Task: estimate the Boltzmann equation in PET-MAD, on a structure that the potential relaxed and DFT didn't, with Se's mass set to 32.1 result for Mg2SeS (R-3m) (temperature: 300, mass of: Se, mass: 32.1).
Answer: MLIP-BTE ⟨κ_l⟩ at 300 K with one element assigned a different mass 7.71 W m⁻¹ K⁻¹, κ_L along the highest-κ_L direction with one element's mass modified (BTE, MLIP, 300 K) 8.51 W m⁻¹ K⁻¹, Boltzmann-transport lattice thermal conductivity κ_l along the poorest-conducting direction at 300 K from a machine-learned force field after mass substitution on one element 7.31 W m⁻¹ K⁻¹, MLIP-BTE phonon thermal conductivity anisotropy factor (highest/lowest direction) at 300 K with one element's atomic mass modified 1.16, MLIP-BTE mean phonon thermal conductivity κ_ph at 300 K with no isotopic disorder and the atomic mass of one element replaced 7.97 W m⁻¹ K⁻¹ and mean relative phonon linewidth at 300 K (BTE, machine-learning potential, one element's mass changed) 1.91 %

Task: estimate the Boltzmann equation in PET-MAD, on a structure that the potential relaxed and DFT didn't, with Al's mass set to 65.4 result for GaAlN2 (I-42d) (temperature: 300, mass of: Al, mass: 65.4).
Answer: MLIP-BTE ⟨κ_l⟩ at 300 K with one element assigned a different mass 166.03 W m⁻¹ K⁻¹, κ_L along the highest-κ_L direction with one element's mass modified (BTE, MLIP, 300 K) 171.60 W m⁻¹ K⁻¹, Boltzmann-transport lattice thermal conductivity κ_l along the poorest-conducting direction at 300 K from a machine-learned force field after mass substitution on one element 154.88 W m⁻¹ K⁻¹, MLIP-BTE phonon thermal conductivity anisotropy factor (highest/lowest direction) at 300 K with one element's atomic mass modified 1.11, MLIP-BTE mean phonon thermal conductivity κ_ph at 300 K with no isotopic disorder and the atomic mass of one element replaced 192.97 W m⁻¹ K⁻¹ and mean relative phonon linewidth at 300 K (BTE, machine-learning potential, one element's mass changed) 0.22 %

Q: What does Boltzmann equation in PET-MAD, on a structure that the potential relaxed and DFT didn't, with Hf's mass set to 48 give for HfO2 (P42/mnm) (temperature: 300, mass of: Hf, mass: 48.0)?
A: The MLIP-BTE ⟨κ_l⟩ at 300 K with one element assigned a different mass is 28.55 W m⁻¹ K⁻¹, the κ_L along the highest-κ_L direction with one element's mass modified (BTE, MLIP, 300 K) is 35.44 W m⁻¹ K⁻¹, the Boltzmann-transport lattice thermal conductivity κ_l along the poorest-conducting direction at 300 K from a machine-learned force field after mass substitution on one element is 25.10 W m⁻¹ K⁻¹, the MLIP-BTE phonon thermal conductivity anisotropy factor (highest/lowest direction) at 300 K with one element's atomic mass modified is 1.41, the MLIP-BTE mean phonon thermal conductivity κ_ph at 300 K with no isotopic disorder and the atomic mass of one element replaced is 28.64 W m⁻¹ K⁻¹ and the mean relative phonon linewidth at 300 K (BTE, machine-learning potential, one element's mass changed) is 1.43 %.

Q: What does Boltzmann equation in PET-MAD, on a structure that the potential relaxed and DFT didn't, with Ge's mass set to 118.7 give for half-Heusler TiNiGe (temperature: 300, mass of: Ge, mass: 118.7)?
A: The MLIP-BTE ⟨κ_l⟩ at 300 K with one element assigned a different mass is 20.85 W m⁻¹ K⁻¹, the κ_L along the highest-κ_L direction with one element's mass modified (BTE, MLIP, 300 K) is 20.85 W m⁻¹ K⁻¹, the Boltzmann-transport lattice thermal conductivity κ_l along the poorest-conducting direction at 300 K from a machine-learned force field after mass substitution on one element is 20.85 W m⁻¹ K⁻¹, the MLIP-BTE phonon thermal conductivity anisotropy factor (highest/lowest direction) at 300 K with one element's atomic mass modified is 1.00, the MLIP-BTE mean phonon thermal conductivity κ_ph at 300 K with no isotopic disorder and the atomic mass of one element replaced is 23.81 W m⁻¹ K⁻¹ and the mean relative phonon linewidth at 300 K (BTE, machine-learning potential, one element's mass changed) is 0.42 %.

Q: What does Boltzmann equation in PET-MAD, on a structure that the potential relaxed and DFT didn't, with Be's mass set to 28 give for MgBeSi₂As₄ (I4̄2m, tetragonal) (temperature: 300, mass of: Be, mass: 28.0)?
A: The MLIP-BTE ⟨κ_l⟩ at 300 K with one element assigned a different mass is 38.79 W m⁻¹ K⁻¹, the κ_L along the highest-κ_L direction with one element's mass modified (BTE, MLIP, 300 K) is 41.06 W m⁻¹ K⁻¹, the Boltzmann-transport lattice thermal conductivity κ_l along the poorest-conducting direction at 300 K from a machine-learned force field after mass substitution on one element is 34.26 W m⁻¹ K⁻¹, the MLIP-BTE phonon thermal conductivity anisotropy factor (highest/lowest direction) at 300 K with one element's atomic mass modified is 1.20, the MLIP-BTE mean phonon thermal conductivity κ_ph at 300 K with no isotopic disorder and the atomic mass of one element replaced is 39.23 W m⁻¹ K⁻¹ and the mean relative phonon linewidth at 300 K (BTE, machine-learning potential, one element's mass changed) is 0.45 %.

Task: estimate the Boltzmann equation in PET-OMat, on a structure that the potential relaxed and DFT didn't, with V's mass set to 200 result for Ca₃VO₄ (Pm3̄m, cubic) (temperature: 300, mass of: V, mass: 200.0).
Answer: MLIP-BTE ⟨κ_l⟩ at 300 K with one element assigned a different mass 5.86 W m⁻¹ K⁻¹, κ_L along the highest-κ_L direction with one element's mass modified (BTE, MLIP, 300 K) 5.86 W m⁻¹ K⁻¹, Boltzmann-transport lattice thermal conductivity κ_l along the poorest-conducting direction at 300 K from a machine-learned force field after mass substitution on one element 5.86 W m⁻¹ K⁻¹, MLIP-BTE phonon thermal conductivity anisotropy factor (highest/lowest direction) at 300 K with one element's atomic mass modified 1.00, MLIP-BTE mean phonon thermal conductivity κ_ph at 300 K with no isotopic disorder and the atomic mass of one element replaced 5.90 W m⁻¹ K⁻¹ and mean relative phonon linewidth at 300 K (BTE, machine-learning potential, one element's mass changed) 4.12 %